{"formula": "Ti2MoSi(PO4)6", "sg": "R3", "xc": "r2SCAN+U+rVV10", "net magnetic moment μ [μB per atom]": 0.00}
{"formula": "Na4Mg4RuBi3", "sg": "P-1", "xc": "r2SCAN meta-GGA", "bulk modulus B [GPa]": 26}
{"formula": "Ca1 O4 Rb2 Si1", "sg": "I-4", "case": "(101) slab", "xc": "r2SCAN meta-GGA", "remark": "may be polar", "surface formation energy [J/m2]": 0.65}
{"formula": "H1 O2 V1", "sg": "I4/m", "xc": "DFT (PBEsol)", "heat of formation [eV per atom]": -1.79}